Calculations on SiHCl3 adsorbed on silicon (100)-(2×1) terminated with one F per dimer atom (0.85 intact molecules per nm²) with r²SCAN+rVV10 (remark: at best metastable, as a reacted form is lower in r2SCAN+rVV10) yield a shortest adsorbate-surface Si(ads)···F(surf) contact (non-bonded) of 3.10 Å, a maximum adsorption-induced Si–Cl bond length change of 0.009 Å and a maximum adsorption-induced Si–H bond length change of -0.002 Å.